| Formula | Space group | Functional | Energy of formation [eV per atom] |
|---|---|---|---|
| tetragonal KAuF4 | I4/mcm | r2SCAN | -1.97 |
| hexagonal LiCu2Sn | P63/mmc | r2SCAN | -0.19 |
| orthorhombic CrUO4 | Pbcn | r²SCAN+U | -3.14 |
| rhombohedral ordered ScSe0.25S0.75 | R-3m | r²SCAN+rVV10 | -2.08 |
| monoclinic BaZnCoF7 | P21/c | r²SCAN+U | -2.95 |
| hexagonal Zr5Sb4 | P63/mcm | r2SCAN | -0.78 |
| orthorhombic CsH2PO2 | Pnma | r2SCAN | -1.44 |
| tetragonal MgAl2GeN4 | I-42m | r2SCAN | -1.15 |